Calculated properties

## Sc3Ga4Si2 (space group #189)
PBEsol results
ΔEf: -0.58 eV/atom

## SrAg2GeS2Se2 (space group #5)
LDA results
remark: doubtful: it includes the strain energy of another functional's geometry
ΔEf: -0.71 eV/atom